Simulation summary

LaPd3In2 in P63/mmc, Cd substituting for In, 25% Cd by BEEF-vdW => N(E) within ~0.4 eV of EF 0.535 states/eV per atom
TiRu3Al2 in No. 123, neutral titanium on the aluminum site (TiAl), calculated in a cell of 24 atoms by optB88-vdW => N(E) within ~0.4 eV of EF 0.569 states/eV per atom
CaMgSb in I4/mmm, Hf substituting for Ca, 1 in 18 by DFT-PBEsol => N(E) within ~0.4 eV of EF 0.249 states/eV per atom
SnPb3 in I-42d by DFT-r2SCAN => N(E) within ~0.4 eV of EF 0.520 states/eV per atom
LaMnAl3 in No. 166 by DFT-HSE06 => N(E) within ~0.4 eV of EF 0.245 states/eV per atom
Zr3NbSi4C8 in No. 6, neutral zirconium on the silicon site (ZrSi) (site 4 of 4), calculated in a cell of 32 atoms by DFT-HSE06 (remark: doubtful: the average over energy may be far from the value at the Fermi level itself, and can even change the other way) => N(E) within ~0.4 eV of EF 0.146 states/eV per atom
Pt5Se7Te3 in No. 8, neutral interstitial selenium (Se_i), calculated in a cell of 45 atoms by DFT-r2SCAN => N(E) within ~0.4 eV of EF 0.285 states/eV per atom
HfCrSi in No. 62, yttrium-on-hafnium substitution (YHf), 1-in-8 replacement by HISS => N(E) within ~0.4 eV of EF 0.255 states/eV per atom
Sc3Ag2RhGe3 in No. 38 by DFT-PBEsol => N(E) within ~0.4 eV of EF 0.490 states/eV per atom, Voigt–Reuss–Hill shear modulus 57.65 GPa, Hill Young's modulus EH 149.0 GPa, Poisson's ratio (Voigt–Reuss–Hill average) 0.292, longitudinal sound velocity vl (polycrystalline) 5.231 km s⁻¹, isotropic aggregate VS 2.835 km s⁻¹
Ta2W2MoN5 in No. 187, neutral nitrogen monovacancy (VN) (next to 3 Mo and 3 W), calculated in a cell of 40 atoms by DFT-PBEsol => N(E) within ~0.4 eV of EF 0.324 states/eV per atom
Zr2AlFe7Au2 in No. 6, far configuration by DFT-HSE06 => N(E) within ~0.4 eV of EF 0.401 states/eV per atom, spin polarization around the Fermi energy -22.48 %, net spin magnetic moment per cell 35.98 μ_B, largest local spin magnetic moment μ_spin 3.054 μ_B
Hf4TaSe10 in No. 164 by r2SCAN+rVV10 => N(E) within ~0.4 eV of EF 0.221 states/eV per atom